Relaxed structures from a DFT study of these cases, among others:
- the reaction O(surface) + H2S(g) → S(surface) + H2O(g) on initially bare α-Al2O3(1-102), after replacing 0.8 O per nm² by S
- the reaction O(surface) + 1/2 S2(g) → S(surface) + 1/2 O2(g) on initially bare α-Al2O3(1-102), after replacing 0.8 O per nm² by S
- the reaction O(surface) + H2S(g) → S(surface) + H2O(g) on initially bare α-Al2O3(1-102), after replacing 1.6 O per nm² by S
- the reaction O(surface) + 1/2 S2(g) → S(surface) + 1/2 O2(g) on initially bare α-Al2O3(1-102), after replacing 1.6 O per nm² by S
- the reaction O(surface) + H2S(g) → S(surface) + H2O(g) on initially bare α-Al2O3(1-102), after replacing 4.1 O per nm² by S
- the reaction O(surface) + 1/2 S2(g) → S(surface) + 1/2 O2(g) on initially bare α-Al2O3(1-102), after replacing 4.1 O per nm² by S
- the reaction O(surface) + H2S(g) → S(surface) + H2O(g) on initially bare α-Al2O3(1-102), after replacing 6.6 O per nm² by S
- the reaction O(surface) + 1/2 S2(g) → S(surface) + 1/2 O2(g) on initially bare α-Al2O3(1-102), after replacing 6.6 O per nm² by S

They can include metastable forms and reference structures, such as a clean host or a free molecule. Learned potentials proposed many of the starting structures, and made any amorphous part.

The surface at one coverage (Al60O89S), relaxed in r2SCAN+rVV10 with the first 50 atoms held:
150
Lattice="10.7983 0 0 0.6738 11.2722 0 0 0 28" pbc="T T F"
O 1.942 0.214 2
O 6.597 0.615 2
O 8.556 2.468 2
O 2.412 2.869 2
O 4.371 4.723 2
O 9.026 5.123 2
O 10.985 6.977 2
O 4.841 7.378 2
O 6.8 9.231 2
O 0.657 9.632 2
Al 8.32 0.701 2.405
Al 1.066 1.7 2.405
Al 4.136 2.955 2.405
Al 7.68 3.955 2.405
Al 10.75 5.21 2.405
Al 3.495 6.209 2.405
Al 6.565 7.464 2.405
Al 10.109 8.464 2.405
Al 2.38 9.719 2.405
Al 5.924 10.718 2.405
O 10.227 0.906 2.92
O 4.373 1.151 2.92
O 6.042 3.16 2.92
O 10.987 3.405 2.92
O 1.858 5.415 2.92
O 6.802 5.66 2.92
O 8.472 7.669 2.92
O 2.617 7.914 2.92
O 4.287 9.924 2.92
O 9.231 10.169 2.92
Al 2.884 0.315 3.686
Al 6.163 1.457 3.686
Al 9.498 2.569 3.686
Al 1.979 3.712 3.686
Al 5.314 4.824 3.686
Al 8.592 5.966 3.686
Al 1.129 7.078 3.686
Al 4.408 8.221 3.686
Al 7.743 9.333 3.686
Al 11.021 10.475 3.686
O 7.975 1.323 4.135
O 1.775 1.754 4.135
O 3.791 3.577 4.135
O 8.389 4.008 4.135
O 10.404 5.831 4.135
O 4.204 6.263 4.135
O 6.22 8.086 4.135
O 10.818 8.517 4.135
O 2.035 10.34 4.135
O 6.633 10.772 4.135
O 5.486 1.724 5.409
O 10.097 2.15 5.411
O 1.304 3.984 5.413
O 5.909 4.405 5.408
O 7.917 6.234 5.408
O 1.721 6.665 5.415
O 3.727 8.489 5.413
O 8.338 8.914 5.408
O 10.35 10.739 5.41
O 4.15 11.168 5.413
Al 8.599 0.921 5.801
Al 1.107 2.051 5.806
Al 4.408 3.18 5.802
Al 7.718 4.304 5.802
Al 11.026 5.444 5.804
Al 3.529 6.564 5.804
Al 6.835 7.688 5.802
Al 10.148 8.82 5.8
Al 2.652 9.945 5.807
Al 5.962 11.07 5.802
O 7.1 0.093 6.493
O 1.229 0.341 6.512
O 2.912 2.348 6.493
O 7.852 2.595 6.494
O 9.529 4.606 6.491
O 3.662 4.856 6.495
O 5.337 6.859 6.495
O 10.28 7.116 6.51
O 1.157 9.119 6.521
O 6.088 9.363 6.494
Al 3.045 0.641 7.193
Al 6.352 1.766 7.185
Al 9.658 2.898 7.185
Al 2.169 4.027 7.188
Al 5.468 5.152 7.186
Al 8.777 6.275 7.185
Al 1.281 7.413 7.221
Al 4.593 8.533 7.194
Al 7.891 9.659 7.184
Al 11.217 10.778 7.218
O 4.854 0.539 7.576
O 9.47 0.963 7.583
O 0.669 2.803 7.577
O 5.274 3.223 7.574
O 7.278 5.048 7.572
O 1.089 5.49 7.592
O 3.092 7.307 7.587
O 7.698 7.73 7.57
O 9.707 9.562 7.564
O 3.51 9.987 7.589
O 2.373 0.949 8.848
O 6.969 1.367 8.85
O 8.984 3.188 8.849
O 9.392 5.869 8.846
O 2.792 3.632 8.854
O 4.805 5.448 8.856
O 0.619 7.734 8.916
O 5.214 8.132 8.859
O 7.234 9.947 8.856
O 1.004 10.347 8.955
Al 5.461 0.111 9.3
Al 8.774 1.225 9.295
Al 1.275 2.39 9.301
Al 4.606 3.493 9.302
Al 7.872 4.625 9.297
Al 0.396 5.72 9.309
Al 3.703 6.892 9.307
Al 7.028 7.999 9.301
Al 10.266 9.153 9.272
Al 2.849 10.249 9.331
O 8.817 8.284 10.037
O 9.564 10.788 10.023
O 10.577 1.563 10.072
O 4.729 1.788 10.063
O 6.39 3.789 10.062
O 0.536 4.028 10.06
O 2.217 6.041 10.081
O 7.146 6.292 10.065
O 2.96 8.546 10.078
O 4.65 10.552 10.057
Al 3.109 1.007 10.573
Al 6.626 1.986 10.584
Al 9.691 3.243 10.58
Al 2.452 4.243 10.592
Al 5.516 5.5 10.589
Al 9.045 6.487 10.583
Al 4.876 8.755 10.597
Al 7.952 10.001 10.609
Al 1.366 7.663 10.66
Al 0.712 11.118 10.668
O 6.394 0.219 10.985
O 8.352 2.062 10.979
O 2.217 2.484 10.985
O 4.175 4.33 10.99
O 8.802 4.718 10.98
O 10.77 6.507 10.967
O 4.639 6.986 10.99
O 6.603 8.832 10.991
O 2.457 11.127 10.97
S 11.113 9.248 11.871

The surface at one coverage (Al60O88S2), relaxed in r2SCAN+rVV10 with the first 50 atoms held:
150
Lattice="10.7983 0 0 0.6738 11.2722 0 0 0 28" pbc="T T F"
O 1.942 0.214 2
O 6.597 0.615 2
O 8.556 2.468 2
O 2.412 2.869 2
O 4.371 4.723 2
O 9.026 5.123 2
O 10.985 6.977 2
O 4.841 7.378 2
O 6.8 9.231 2
O 0.657 9.632 2
Al 8.32 0.701 2.405
Al 1.066 1.7 2.405
Al 4.136 2.955 2.405
Al 7.68 3.955 2.405
Al 10.75 5.21 2.405
Al 3.495 6.209 2.405
Al 6.565 7.464 2.405
Al 10.109 8.464 2.405
Al 2.38 9.719 2.405
Al 5.924 10.718 2.405
O 10.227 0.906 2.92
O 4.373 1.151 2.92
O 6.042 3.16 2.92
O 10.987 3.405 2.92
O 1.858 5.415 2.92
O 6.802 5.66 2.92
O 8.472 7.669 2.92
O 2.617 7.914 2.92
O 4.287 9.924 2.92
O 9.231 10.169 2.92
Al 2.884 0.315 3.686
Al 6.163 1.457 3.686
Al 9.498 2.569 3.686
Al 1.979 3.712 3.686
Al 5.314 4.824 3.686
Al 8.592 5.966 3.686
Al 1.129 7.078 3.686
Al 4.408 8.221 3.686
Al 7.743 9.333 3.686
Al 11.021 10.475 3.686
O 7.975 1.323 4.135
O 1.775 1.754 4.135
O 3.791 3.577 4.135
O 8.389 4.008 4.135
O 10.404 5.831 4.135
O 4.204 6.263 4.135
O 6.22 8.086 4.135
O 10.818 8.517 4.135
O 2.035 10.34 4.135
O 6.633 10.772 4.135
O 5.49 1.73 5.41
O 10.09 2.156 5.412
O 1.3 3.98 5.409
O 5.905 4.41 5.412
O 7.917 6.231 5.411
O 1.721 6.659 5.409
O 3.736 8.484 5.408
O 8.338 8.912 5.411
O 10.347 10.746 5.41
O 4.157 11.167 5.407
Al 8.597 0.934 5.802
Al 1.1 2.053 5.802
Al 4.41 3.187 5.803
Al 7.714 4.314 5.801
Al 11.019 5.434 5.806
Al 3.533 6.565 5.799
Al 6.843 7.684 5.805
Al 10.149 8.814 5.805
Al 2.659 9.937 5.8
Al 5.965 11.065 5.805
O 7.1 0.095 6.487
O 1.238 0.343 6.491
O 2.912 2.352 6.489
O 7.851 2.609 6.507
O 9.523 4.611 6.519
O 3.663 4.861 6.506
O 5.346 6.862 6.516
O 10.269 7.104 6.509
O 1.16 9.109 6.489
O 6.093 9.354 6.508
Al 3.043 0.645 7.179
Al 6.35 1.77 7.181
Al 9.649 2.905 7.215
Al 2.162 4.023 7.188
Al 5.459 5.157 7.214
Al 8.786 6.27 7.221
Al 1.282 7.402 7.186
Al 4.604 8.521 7.212
Al 7.907 9.66 7.186
Al 11.213 10.788 7.181
O 4.852 0.544 7.567
O 9.459 0.979 7.583
O 0.661 2.793 7.577
O 5.27 3.232 7.579
O 7.277 5.052 7.571
O 1.077 5.475 7.576
O 3.098 7.302 7.56
O 7.708 7.726 7.589
O 9.716 9.562 7.571
O 3.531 9.98 7.574
O 2.375 0.932 8.845
O 6.97 1.365 8.84
O 2.779 3.611 8.845
O 0.622 7.699 8.845
O 7.23 9.959 8.836
O 1.035 10.39 8.844
O 8.993 3.221 8.911
O 4.807 5.464 8.911
O 5.189 8.088 8.941
O 9.375 5.837 8.954
Al 5.457 0.127 9.288
Al 8.775 1.214 9.302
Al 1.272 2.375 9.295
Al 4.584 3.468 9.301
Al 7.852 4.647 9.276
Al 0.424 5.74 9.325
Al 3.669 6.885 9.267
Al 7.025 7.983 9.317
Al 10.334 9.14 9.293
Al 2.843 10.247 9.287
O 6.401 3.764 10.043
O 2.222 6.02 10.02
O 7.129 6.274 10.027
O 2.962 8.536 10.008
O 9.591 10.791 10.049
O 10.589 1.524 10.07
O 4.721 1.769 10.05
O 0.53 4.032 10.069
O 8.841 8.319 10.055
O 4.64 10.573 10.058
Al 3.085 0.987 10.578
Al 6.628 1.972 10.584
Al 2.441 4.231 10.591
Al 1.37 7.761 10.595
Al 7.964 10.019 10.563
Al 0.7 10.999 10.587
Al 9.744 3.15 10.657
Al 5.571 5.392 10.681
Al 9.093 6.61 10.674
Al 4.897 8.857 10.66
O 6.385 0.212 10.971
O 8.352 1.993 10.963
O 2.195 2.461 10.977
O 4.169 4.242 10.967
O 10.839 6.607 10.972
O 6.645 8.853 10.955
O 11.266 9.242 10.978
O 2.425 11.076 10.975
S 8.684 4.733 11.859
S 4.495 6.989 11.855

The surface at one coverage (Al60O85S5), relaxed in r2SCAN+rVV10 with the first 50 atoms held:
150
Lattice="10.7983 0 0 0.6738 11.2722 0 0 0 28" pbc="T T F"
O 1.942 0.214 2
O 6.597 0.615 2
O 8.556 2.468 2
O 2.412 2.869 2
O 4.371 4.723 2
O 9.026 5.123 2
O 10.985 6.977 2
O 4.841 7.378 2
O 6.8 9.231 2
O 0.657 9.632 2
Al 8.32 0.701 2.405
Al 1.066 1.7 2.405
Al 4.136 2.955 2.405
Al 7.68 3.955 2.405
Al 10.75 5.21 2.405
Al 3.495 6.209 2.405
Al 6.565 7.464 2.405
Al 10.109 8.464 2.405
Al 2.38 9.719 2.405
Al 5.924 10.718 2.405
O 10.227 0.906 2.92
O 4.373 1.151 2.92
O 6.042 3.16 2.92
O 10.987 3.405 2.92
O 1.858 5.415 2.92
O 6.802 5.66 2.92
O 8.472 7.669 2.92
O 2.617 7.914 2.92
O 4.287 9.924 2.92
O 9.231 10.169 2.92
Al 2.884 0.315 3.686
Al 6.163 1.457 3.686
Al 9.498 2.569 3.686
Al 1.979 3.712 3.686
Al 5.314 4.824 3.686
Al 8.592 5.966 3.686
Al 1.129 7.078 3.686
Al 4.408 8.221 3.686
Al 7.743 9.333 3.686
Al 11.021 10.475 3.686
O 7.975 1.323 4.135
O 1.775 1.754 4.135
O 3.791 3.577 4.135
O 8.389 4.008 4.135
O 10.404 5.831 4.135
O 4.204 6.263 4.135
O 6.22 8.086 4.135
O 10.818 8.517 4.135
O 2.035 10.34 4.135
O 6.633 10.772 4.135
O 5.493 1.726 5.408
O 10.089 2.154 5.409
O 1.308 3.981 5.408
O 5.905 4.409 5.409
O 7.922 6.235 5.408
O 1.72 6.663 5.409
O 3.737 8.49 5.408
O 8.334 8.918 5.409
O 10.351 10.744 5.408
O 4.149 11.172 5.409
Al 8.6 0.926 5.802
Al 1.101 2.055 5.8
Al 4.415 3.18 5.802
Al 7.714 4.309 5.8
Al 11.029 5.435 5.802
Al 3.53 6.563 5.8
Al 6.845 7.689 5.802
Al 10.144 8.818 5.8
Al 2.66 9.944 5.802
Al 5.959 11.072 5.8
O 7.101 0.099 6.505
O 1.234 0.345 6.516
O 2.916 2.354 6.505
O 7.848 2.6 6.516
O 9.53 4.608 6.505
O 3.663 4.854 6.516
O 5.345 6.863 6.505
O 10.277 7.109 6.516
O 1.161 9.117 6.505
O 6.092 9.363 6.516
Al 3.036 0.648 7.204
Al 6.357 1.761 7.204
Al 9.65 2.903 7.204
Al 2.172 4.015 7.204
Al 5.466 5.157 7.204
Al 8.786 6.27 7.204
Al 1.281 7.412 7.204
Al 4.601 8.524 7.204
Al 7.895 9.666 7.204
Al 11.215 10.778 7.204
O 4.853 0.54 7.551
O 9.461 0.968 7.575
O 0.668 2.794 7.552
O 5.276 3.222 7.575
O 7.282 5.049 7.551
O 1.092 5.477 7.575
O 3.097 7.303 7.551
O 7.705 7.731 7.575
O 9.711 9.558 7.551
O 3.521 9.986 7.575
O 2.382 0.952 8.885
O 6.947 1.315 8.921
O 8.996 3.207 8.885
O 2.763 3.57 8.921
O 4.812 5.461 8.885
O 9.376 5.824 8.921
O 0.627 7.716 8.885
O 5.192 8.079 8.921
O 7.241 9.97 8.885
O 1.007 10.333 8.921
Al 5.451 0.127 9.252
Al 8.78 1.195 9.297
Al 1.266 2.381 9.253
Al 4.596 3.449 9.297
Al 7.88 4.635 9.252
Al 0.411 5.703 9.297
Al 3.696 6.89 9.252
Al 7.025 7.958 9.297
Al 10.309 9.144 9.253
Al 2.84 10.212 9.297
O 10.611 1.511 10.006
O 4.713 1.744 9.992
O 6.427 3.765 10.006
O 0.528 3.999 9.992
O 2.242 6.02 10.006
O 7.142 6.253 9.992
O 8.856 8.274 10.006
O 2.958 8.508 9.992
O 4.671 10.529 10.006
O 9.572 10.762 9.992
Al 3.177 0.888 10.655
Al 6.673 2.071 10.665
Al 9.79 3.142 10.655
Al 2.489 4.326 10.665
Al 5.606 5.397 10.655
Al 9.103 6.58 10.665
Al 1.421 7.651 10.655
Al 4.918 8.835 10.665
Al 8.035 9.905 10.655
Al 0.734 11.089 10.665
O 8.42 1.989 10.931
O 4.235 4.244 10.931
O 10.849 6.498 10.931
O 6.664 8.752 10.931
O 2.48 11.007 10.931
S 6.244 0.203 11.832
S 2.06 2.457 11.832
S 8.674 4.712 11.832
S 4.489 6.966 11.832
S 11.103 9.22 11.832

The surface at one coverage (Al60O82S8), relaxed in r2SCAN+rVV10 with the first 50 atoms held:
150
Lattice="10.7983 0 0 0.6738 11.2722 0 0 0 28" pbc="T T F"
O 1.942 0.214 2
O 6.597 0.615 2
O 8.556 2.468 2
O 2.412 2.869 2
O 4.371 4.723 2
O 9.026 5.123 2
O 10.985 6.977 2
O 4.841 7.378 2
O 6.8 9.231 2
O 0.657 9.632 2
Al 8.32 0.701 2.405
Al 1.066 1.7 2.405
Al 4.136 2.955 2.405
Al 7.68 3.955 2.405
Al 10.75 5.21 2.405
Al 3.495 6.209 2.405
Al 6.565 7.464 2.405
Al 10.109 8.464 2.405
Al 2.38 9.719 2.405
Al 5.924 10.718 2.405
O 10.227 0.906 2.92
O 4.373 1.151 2.92
O 6.042 3.16 2.92
O 10.987 3.405 2.92
O 1.858 5.415 2.92
O 6.802 5.66 2.92
O 8.472 7.669 2.92
O 2.617 7.914 2.92
O 4.287 9.924 2.92
O 9.231 10.169 2.92
Al 2.884 0.315 3.686
Al 6.163 1.457 3.686
Al 9.498 2.569 3.686
Al 1.979 3.712 3.686
Al 5.314 4.824 3.686
Al 8.592 5.966 3.686
Al 1.129 7.078 3.686
Al 4.408 8.221 3.686
Al 7.743 9.333 3.686
Al 11.021 10.475 3.686
O 7.975 1.323 4.135
O 1.775 1.754 4.135
O 3.791 3.577 4.135
O 8.389 4.008 4.135
O 10.404 5.831 4.135
O 4.204 6.263 4.135
O 6.22 8.086 4.135
O 10.818 8.517 4.135
O 2.035 10.34 4.135
O 6.633 10.772 4.135
O 5.476 1.734 5.41
O 10.113 2.155 5.395
O 1.318 3.979 5.424
O 5.902 4.421 5.418
O 7.911 6.23 5.415
O 1.729 6.656 5.421
O 3.74 8.485 5.424
O 8.336 8.917 5.409
O 10.341 10.727 5.394
O 4.139 11.16 5.411
Al 8.598 0.909 5.779
Al 1.123 2.069 5.794
Al 4.414 3.209 5.814
Al 7.712 4.335 5.8
Al 11.027 5.434 5.817
Al 3.539 6.556 5.821
Al 6.851 7.678 5.799
Al 10.142 8.796 5.801
Al 2.652 9.94 5.794
Al 5.939 11.071 5.798
O 7.845 2.597 6.424
O 7.08 0.084 6.472
O 1.228 0.348 6.484
O 2.916 2.36 6.544
O 9.524 4.601 6.48
O 5.35 6.852 6.521
O 10.26 7.097 6.513
O 1.149 9.102 6.481
O 6.098 9.372 6.541
O 3.678 4.861 6.567
Al 6.386 1.788 7.142
Al 9.646 2.901 7.127
Al 2.993 0.643 7.235
Al 1.287 7.397 7.209
Al 4.581 8.521 7.219
Al 7.907 9.681 7.181
Al 11.203 10.768 7.169
Al 2.178 4.04 7.27
Al 5.496 5.183 7.278
Al 8.809 6.236 7.289
O 4.802 0.552 7.543
O 9.46 0.944 7.498
O 0.661 2.808 7.587
O 5.345 3.259 7.575
O 7.308 5.078 7.645
O 1.084 5.479 7.618
O 3.088 7.325 7.611
O 7.724 7.77 7.564
O 9.68 9.605 7.609
O 3.514 9.987 7.606
O 8.911 3.051 8.739
O 6.954 1.271 8.782
O 0.566 7.718 8.836
O 0.964 10.352 8.829
O 2.24 0.816 8.919
O 9.455 5.703 8.933
O 5.154 8.111 8.864
O 2.855 3.531 8.961
Al 8.702 1.313 9.114
O 4.793 5.402 9.058
Al 6.898 8.059 9.128
O 7.099 9.98 9.077
Al 5.453 0.348 9.198
Al 1.193 2.204 9.198
Al 2.704 10.266 9.23
Al 4.781 3.514 9.275
Al 10.466 9.14 9.296
Al 8.153 4.506 9.366
Al 0.367 6.058 9.393
Al 3.671 7 9.397
O 4.781 1.875 9.92
O 10.477 1.456 10.02
O 2.174 6.015 9.997
O 8.898 8.499 10.022
O 7.22 6.604 10.101
O 6.49 4.052 10.229
O 2.802 8.667 10.226
O 9.262 11.236 10.362
O 0.855 3.564 10.451
Al 2.404 4.38 10.499
Al 8.096 9.964 10.652
Al 5.795 5.742 10.817
S 4.644 10.782 10.972
O 8.843 3.763 11.129
O 4.559 6.981 11.057
O 11.129 9.609 11.099
Al 10.173 0.069 11.233
Al 10.297 2.831 11.322
Al 8.391 7.198 11.427
Al 1.396 8.284 11.562
Al 4.15 8.592 11.644
Al 4.657 1.725 11.656
S 10.621 6.531 11.705
Al 7.261 3.608 11.893
S 3.838 3.829 12.049
S 7.196 8.95 12.35
S 6.608 1.62 12.647
S 6.982 5.613 12.827
S 10.524 1.374 12.961
S 2.723 8.529 13.288

The surface at one coverage (Al60O82S8), relaxed in r2SCAN+rVV10 with the first 50 atoms held:
150
Lattice="10.7983 0 0 0.6738 11.2722 0 0 0 28" pbc="T T F"
O 1.942 0.214 2
O 6.597 0.615 2
O 8.556 2.468 2
O 2.412 2.869 2
O 4.371 4.723 2
O 9.026 5.123 2
O 10.985 6.977 2
O 4.841 7.378 2
O 6.8 9.231 2
O 0.657 9.632 2
Al 8.32 0.701 2.405
Al 1.066 1.7 2.405
Al 4.136 2.955 2.405
Al 7.68 3.955 2.405
Al 10.75 5.21 2.405
Al 3.495 6.209 2.405
Al 6.565 7.464 2.405
Al 10.109 8.464 2.405
Al 2.38 9.719 2.405
Al 5.924 10.718 2.405
O 10.227 0.906 2.92
O 4.373 1.151 2.92
O 6.042 3.16 2.92
O 10.987 3.405 2.92
O 1.858 5.415 2.92
O 6.802 5.66 2.92
O 8.472 7.669 2.92
O 2.617 7.914 2.92
O 4.287 9.924 2.92
O 9.231 10.169 2.92
Al 2.884 0.315 3.686
Al 6.163 1.457 3.686
Al 9.498 2.569 3.686
Al 1.979 3.712 3.686
Al 5.314 4.824 3.686
Al 8.592 5.966 3.686
Al 1.129 7.078 3.686
Al 4.408 8.221 3.686
Al 7.743 9.333 3.686
Al 11.021 10.475 3.686
O 7.975 1.323 4.135
O 1.775 1.754 4.135
O 3.791 3.577 4.135
O 8.389 4.008 4.135
O 10.404 5.831 4.135
O 4.204 6.263 4.135
O 6.22 8.086 4.135
O 10.818 8.517 4.135
O 2.035 10.34 4.135
O 6.633 10.772 4.135
O 5.471 1.744 5.425
O 10.115 2.17 5.426
O 1.317 3.969 5.447
O 5.905 4.394 5.439
O 7.912 6.224 5.421
O 1.724 6.647 5.417
O 3.72 8.471 5.374
O 8.34 8.907 5.399
O 10.339 10.749 5.403
O 4.149 11.198 5.362
Al 8.596 0.931 5.788
Al 1.147 2.049 5.813
Al 4.375 3.179 5.83
Al 7.723 4.306 5.804
Al 11.037 5.435 5.818
Al 3.55 6.555 5.811
Al 6.812 7.684 5.797
Al 10.145 8.818 5.79
Al 2.668 9.971 5.802
Al 5.91 11.077 5.793
O 7.083 0.105 6.444
O 6.082 9.36 6.448
O 1.206 0.372 6.522
O 7.86 2.606 6.497
O 9.542 4.607 6.542
O 5.342 6.83 6.5
O 10.266 7.102 6.481
O 1.133 9.128 6.496
O 2.907 2.335 6.6
O 3.666 4.84 6.564
Al 6.33 1.773 7.147
Al 4.533 8.62 7.132
Al 7.883 9.691 7.131
Al 9.69 2.896 7.198
Al 5.493 5.131 7.244
Al 8.771 6.301 7.19
Al 1.294 7.423 7.175
Al 11.222 10.787 7.192
Al 2.18 4.019 7.28
Al 2.986 0.543 7.367
O 3.499 10.007 7.446
O 3.087 7.322 7.546
O 4.822 0.533 7.619
O 9.474 0.97 7.556
O 7.327 5.049 7.619
O 1.108 5.487 7.64
O 7.68 7.75 7.575
O 9.67 9.572 7.557
O 0.678 2.82 7.677
O 5.312 3.237 7.662
O 6.953 1.327 8.751
O 0.569 7.702 8.804
O 5.066 8.236 8.795
O 7.209 9.947 8.794
O 9.039 3.059 8.934
O 4.903 5.489 8.937
O 9.351 5.965 8.912
O 2.272 0.844 9.01
O 0.768 10.428 8.957
Al 8.619 1.325 9.1
O 2.811 3.563 9.055
Al 6.764 8.258 9.095
Al 10.433 9.101 9.141
Al 8.079 4.515 9.242
Al 3.877 6.947 9.155
Al 5.648 0.227 9.278
Al 1.371 2.396 9.319
Al 0.494 6.012 9.368
Al 4.859 3.389 9.477
O 2.323 6.274 9.98
Al 2.051 10.933 10.046
O 4.944 1.725 10.193
O 6.552 4.133 10.174
O 0.718 4.252 10.242
O 7.146 6.96 10.267
O 9.208 8.696 10.394
O 8.733 0.321 10.511
Al 8.943 6.824 10.527
Al 2.499 4.585 10.582
Al 5.728 5.774 10.706
O 4.18 4.192 11.029
O 8.671 4.904 11.007
O 4.436 6.989 10.955
O 10.586 6.415 11.135
S 0.612 1.45 11.228
Al 8.684 10.177 11.375
S 6.4 10.464 11.453
Al 10.403 4.691 11.62
Al 2.808 7.22 11.565
S 2.234 9.327 11.608
Al 5.636 1.43 11.837
O 7.328 2.106 11.9
Al 7.583 3.856 12.029
Al 9.055 1.289 12.136
Al 4.275 4.14 12.827
S 2.282 5.384 12.894
S 6.198 5.352 13.001
S 9.585 3.382 13.245
S 9.539 10.712 13.325
S 4.381 2.099 13.533

The surface at one coverage (Al60O80S10), relaxed in r2SCAN+rVV10 with the first 50 atoms held:
150
Lattice="10.7983 0 0 0.6738 11.2722 0 0 0 28" pbc="T T F"
O 1.942 0.214 2
O 6.597 0.615 2
O 8.556 2.468 2
O 2.412 2.869 2
O 4.371 4.723 2
O 9.026 5.123 2
O 10.985 6.977 2
O 4.841 7.378 2
O 6.8 9.231 2
O 0.657 9.632 2
Al 8.32 0.701 2.405
Al 1.066 1.7 2.405
Al 4.136 2.955 2.405
Al 7.68 3.955 2.405
Al 10.75 5.21 2.405
Al 3.495 6.209 2.405
Al 6.565 7.464 2.405
Al 10.109 8.464 2.405
Al 2.38 9.719 2.405
Al 5.924 10.718 2.405
O 10.227 0.906 2.92
O 4.373 1.151 2.92
O 6.042 3.16 2.92
O 10.987 3.405 2.92
O 1.858 5.415 2.92
O 6.802 5.66 2.92
O 8.472 7.669 2.92
O 2.617 7.914 2.92
O 4.287 9.924 2.92
O 9.231 10.169 2.92
Al 2.884 0.315 3.686
Al 6.163 1.457 3.686
Al 9.498 2.569 3.686
Al 1.979 3.712 3.686
Al 5.314 4.824 3.686
Al 8.592 5.966 3.686
Al 1.129 7.078 3.686
Al 4.408 8.221 3.686
Al 7.743 9.333 3.686
Al 11.021 10.475 3.686
O 7.975 1.323 4.135
O 1.775 1.754 4.135
O 3.791 3.577 4.135
O 8.389 4.008 4.135
O 10.404 5.831 4.135
O 4.204 6.263 4.135
O 6.22 8.086 4.135
O 10.818 8.517 4.135
O 2.035 10.34 4.135
O 6.633 10.772 4.135
O 5.47 1.731 5.418
O 10.121 2.174 5.417
O 1.316 3.967 5.44
O 5.911 4.397 5.435
O 7.915 6.223 5.421
O 1.729 6.654 5.402
O 3.719 8.493 5.402
O 8.33 8.908 5.401
O 10.332 10.749 5.394
O 4.141 11.166 5.421
Al 8.585 0.942 5.79
Al 1.147 2.058 5.813
Al 4.4 3.192 5.827
Al 7.731 4.313 5.812
Al 11.04 5.436 5.813
Al 3.543 6.535 5.813
Al 6.821 7.675 5.799
Al 10.129 8.803 5.789
Al 2.638 9.956 5.794
Al 5.946 11.069 5.799
O 7.085 0.095 6.451
O 1.223 0.347 6.489
O 7.854 2.601 6.483
O 9.553 4.616 6.542
O 5.337 6.828 6.494
O 10.26 7.104 6.488
O 1.135 9.111 6.46
O 6.063 9.354 6.452
O 2.925 2.336 6.559
O 3.669 4.835 6.551
Al 4.55 8.559 7.144
Al 11.185 10.787 7.134
Al 6.341 1.77 7.166
Al 9.727 2.909 7.177
Al 8.775 6.302 7.236
Al 1.285 7.418 7.167
Al 7.879 9.677 7.156
Al 3.04 0.609 7.253
Al 2.186 4.028 7.294
Al 5.504 5.126 7.252
O 9.473 0.972 7.521
O 4.838 0.521 7.6
O 5.316 3.223 7.644
O 7.34 5.051 7.624
O 1.111 5.508 7.587
O 3.081 7.317 7.557
O 7.67 7.746 7.575
O 9.665 9.573 7.562
O 3.452 9.975 7.6
O 0.719 2.775 7.67
O 6.973 1.296 8.788
O 9.045 3.089 8.844
O 0.567 7.717 8.812
O 5.068 8.192 8.798
O 7.178 9.928 8.791
O 0.873 10.363 8.804
O 2.33 0.77 8.934
O 4.898 5.451 8.922
O 2.834 3.569 9
O 9.346 6.006 8.986
Al 8.648 1.395 9.069
Al 6.769 8.224 9.13
Al 3.863 6.892 9.198
Al 10.435 9.137 9.183
Al 2.569 10.329 9.236
Al 5.638 0.217 9.29
Al 1.53 2.3 9.317
Al 8.082 4.5 9.269
Al 0.523 6.017 9.313
Al 4.79 3.416 9.469
O 2.328 6.198 10.014
O 4.863 1.714 10.146
O 0.574 4.453 10.09
O 6.533 4.083 10.166
O 7.119 6.875 10.269
O 9.126 8.68 10.371
Al 8.881 6.785 10.634
Al 2.36 4.418 10.711
Al 5.684 5.699 10.741
S 9.425 0.346 10.818
O 4.167 4.206 11.041
O 8.73 4.634 10.985
O 4.459 6.964 10.952
S 2.464 9.34 11.215
S 6.292 10.437 11.392
S 1.34 2.378 11.54
Al 8.57 10.009 11.527
Al 10.433 4.219 11.639
Al 2.821 7.153 11.576
Al 5.356 1.407 11.851
O 7.038 2.04 12.011
Al 7.501 3.776 12.005
S 10.562 6.566 12.012
Al 8.483 1.237 12.765
Al 4.284 4.169 12.863
S 6.239 5.331 12.997
S 2.461 5.488 13.069
S 9.317 3.199 13.448
S 4.269 2.119 13.61
S 8.956 10.502 13.652
